monoclinic HfO<sub>2</sub> [P2<sub>1</sub>/c, no. 14], Y–Cu complex (Y<sub>Hf</sub>–Cu<sub>i</sub>), charge +2, atom: O with 1 Cu at 1.82 Å, 2 Hf at 2.18 to 2.19 Å and 1 Y at 2.33 Å, 1.8 Å from the defect by HSE06 ΔSCF on r2SCAN geometries (remark: such values missed their lab check) => O 1s BE shift referenced to the same crystallographic site in the pristine host 1.28 eV, O 1s XPS chemical shift vs. the mean of all oxygen sites in the defect-free crystal 1.02 eV